DFT results

hexagonal ZnO (P63mc) with Sr substituting for 6.25% of the Zn atoms (2.6×10²¹ cm⁻³), periodic array of neutral dopants, at the undoped r2SCAN lattice, no spin-orbit coupling by LAK on r2SCAN geometries (remark: not checked against measurements) → M$_{rms}$·V$_{cell}$ for dopant scattering of electrons (q = 0.60 Å⁻¹, states 1.05 eV from E$_{c}$) 61 eV Å³
hydroxylated α-cristobalite SiO$_{2}$(101) (single silanols, 4.9 OH/nm²), Si atom (in C2H8NSi; bonded to 2 H and N, and to O of the surface) of the adsorbed product of the step O-SiH2(NEt2)* → O-SiH2(NHEt)* + CH2=CH2 (earlier: SiH2(NEt2)2 binds at O-H and loses NEt2 as HNEt2), coverage 0.61 per nm² by r2SCAN+rVV10 (remark: the product may have lower forms) → bonded Si–H distance 1.48 angstrom, bonded Si–N distance 1.74 angstrom, bond length between adsorbate Si and surface O 1.62 angstrom, vertical position with respect to the top non-H surface atom prior to adsorption 1.5 angstrom